Crystal; Space group; System; Method; Remark; σ_true at first loss of stability (by phonon softening) [GPa]; Relative elongation ΔL/L_0 at the first loss of stability [%]
iridium oxide (IrO2); P42/mnm; rutile-type, pulled along [110] with all other stress components at zero; r2SCAN; "not checked against measurements; approximate; only a few wavevectors were tested"; 38.0; 14.1